Calculated properties

compound  space group  method  remark  formation energy referenced to the Cm phases of GeSiN2O and GePbN2O [meV atom⁻¹]
Ge2PbSiN4O2  P1, No. 1  GGA-PBEsol  doubtful: the cell and its end members may not have kept one structure  -6.663